DFT results

Calculations on Ba5Zn4Ga (P4/mmm) with r²SCAN yield a formation energy of -0.2 eV atom⁻¹.
Calculations on Ca5Mn3Cl16 (No. 8) with r2SCAN+U+rVV10 yield a formation energy of -2.3 eV atom⁻¹.